When CsRbSn2P2 (Pmc21) is calculated with r2SCAN, the ΔE_f is -0.4 eV per atom.
When BeAl2C2 (P3m1) is calculated with r2SCAN, the ΔE_f is -0.1 eV per atom.
When rock-salt SnTe (Fm-3m) is calculated with HSEsol, the ΔE_f is -0.3 eV per atom. As measured, it has a formation enthalpy of -61.1 kJ/mol (cubic).
We ran r2SCAN+rVV10 on KSiIO6 (P312) and found that its ΔE_f is -1.6 eV per atom.
We ran r2SCAN on BaZn(PO4)F (P21/c) and found that its ΔE_f is -2.8 eV per atom.
We ran r2SCAN+rVV10 on Ni2Pd4AgAu3 (C2/m) and found that its ΔE_f is -0.1 eV per atom.
We ran r2SCAN on V2AlB8 (C2/m) and found that its ΔE_f is -0.4 eV per atom.
When Hf2MoSi2 (P4/mbm) is calculated with r2SCAN, the ΔE_f is -0.8 eV per atom.
When Ti5PtB8 (P-6m2) is calculated with r2SCAN, the ΔE_f is -1.0 eV per atom.
We ran PBEsol on Hf4Ti2C2N3 (C2/m) and found that its ΔE_f is -1.4 eV per atom.
When LiAg3Ti2O6 (C2/m) is calculated with vdW-DF-cx, the ΔE_f is -2.0 eV per atom.
When PrAu2Al2 (P4/nmm) is calculated with r2SCAN, the ΔE_f is -0.8 eV per atom.